Calculated properties

LDA run on trigonal W₃MoS₄Te₄ (P3m1), S_W⁰ center (site 2 of 3), 36-atom cell, from the pure elements (remark: doubtful: it includes the strain energy of another functional's geometry) finished: energy of formation = 3.3 eV
PET-OMAD-S (machine-learned potential) run on rhombohedral MgPbSeTe (R3m), Liᵢ⁰ center, 28-atom cell, from the pure elements finished: energy of formation = -0.5 eV